Crystal & Symmetry & Theory & Result \\
\hline
Ba2RhZn & R3m & r2SCAN+rVV10 & Rh–Zn nearest-neighbor distance 2.56 Å; Ba–Rh nearest-neighbor distance 3.30 Å; Ba–Zn nearest-neighbor distance 3.31 Å \\
RbYbInSe3 & Cmcm & r2SCAN+rVV10 & In–Se nearest-neighbor distance 2.55 Å; Yb–Se nearest-neighbor distance 2.96 Å; Rb–Se nearest-neighbor distance 3.47 Å \\
AgCaO$_2$ & C2/m, #12 & r²SCAN & Ag–O nearest-neighbor distance 2.08 Å; Ca–O nearest-neighbor distance 2.35 Å \\
thallium uranate (Tl$_2$UO$_4$) & I4/mmm, #139 & r²SCAN & U–O nearest-neighbor distance 1.92 Å; Tl–O nearest-neighbor distance 2.88 Å \\
Cl$_6$Rb$_2$Se & Fm$\bar{3}$m, #225 & r2SCAN+rVV10 & Se–Cl nearest-neighbor distance 2.41 Å; Rb–Cl nearest-neighbor distance 3.51 Å \\
Cu$_3$LaZn$_2$ & Cmcm, #63 & r²SCAN & NN Cu–Cu separation 2.43 Å; Cu–Zn nearest-neighbor distance 2.47 Å; La–Cu nearest-neighbor distance 3.10 Å \\
RbK5Bi2 & P3m1 & r2SCAN+rVV10 & K–Bi nearest-neighbor distance 3.55 Å; Rb–K nearest-neighbor distance 3.67 Å; NN K–K separation 3.68 Å \\
Ca2Tc2CP2 & C2/m & r²SCAN & Tc–C nearest-neighbor distance 1.90 Å; Tc–P nearest-neighbor distance 2.34 Å; Ca–C nearest-neighbor distance 2.68 Å \\
O$_3$PbRb$_4$ & Pbca, #61 & r²SCAN & Pb–O nearest-neighbor distance 2.17 Å; Rb–O nearest-neighbor distance 2.73 Å \\
BaGa$_6$Mg$_2$ & Immm, #71 & r²SCAN & NN Ga–Ga separation 2.50 Å; Mg–Ga nearest-neighbor distance 2.70 Å; Ba–Ga nearest-neighbor distance 3.37 Å \\
Pd$_2$Se$_3$V & P2$_1$/m, #11 & r2SCAN+rVV10 & V–Se nearest-neighbor distance 2.41 Å; Pd–Se nearest-neighbor distance 2.46 Å \\
Ir$_2$NTa$_4$ & Fd$\bar{3}$m, #227 & r²SCAN & Ta–N nearest-neighbor distance 2.22 Å; Ta–Ir nearest-neighbor distance 2.63 Å \\
Y8Pd2Cu & C2/m & r²SCAN & Y–Pd nearest-neighbor distance 2.78 Å; Y–Cu nearest-neighbor distance 2.98 Å \\
In$_2$LaMg$_3$ & C2/m, #12 & r²SCAN & Mg–In nearest-neighbor distance 2.90 Å; La–In nearest-neighbor distance 3.39 Å \\
Bi$_2$CdO$_6$ & P321, #150 & r²SCAN & Bi–O nearest-neighbor distance 2.10 Å; Cd–O nearest-neighbor distance 2.24 Å \\
Y2Ni4CuAs3 & P-4m2 & r²SCAN & Ni–As nearest-neighbor distance 2.29 Å; Ni–Cu nearest-neighbor distance 2.34 Å; Y–As nearest-neighbor distance 3.04 Å \\